First-principles data

Mg on Ti's site in tetragonal SrTiO3 (space group I4/mcm) (charge -1, spin 1/2, about C1 symmetry, nucleus: Sr with 12 O at 2.61 to 2.92 Å, 2.61 Å from the atom with the most spin) was studied in HSE06 (remark: this charge is never the stable one; some of the distortion may be the host's own; the isotropic part lacks core polarization), where its isotropic hyperfine interaction constant A$_{iso}$ for ⁸⁷Sr equals 4.91 MHz and its ⁸⁷Sr anisotropic hyperfine coupling b (A∥ = a + 2b) equals -0.33 MHz.